Computed values

formula	symmetry	case	functional	phonon-limited resistivity at 300 K [μΩ cm]	experiment
La-Li-Au-Ag compound LaLiAuAg	#160	-	GGA-PBEsol	147	-
Ru-Rh compound RuRh7	#225	-	r2SCAN meta-GGA	7	-
white tin (elemental tin)	-	+2.4% (100) biaxial strain	GGA-PBEsol	11	unstrained Sn (metallic, I41/amd): resistivity 12 μΩ cm
AuAg2Sn	P4/mmm	-	GGA-PBEsol	9	-
ordered MoAs0.5P0.5	#31	-	r2SCAN meta-GGA	52	-
CdZr	P4/nmm	-	r2SCAN meta-GGA	31	-
Pt3Ag	P4/mmm	-	r2SCAN meta-GGA	18	-
tungsten germanide W7Ge	#200	using the V7Ge cell parameters	r2SCAN meta-GGA	21	-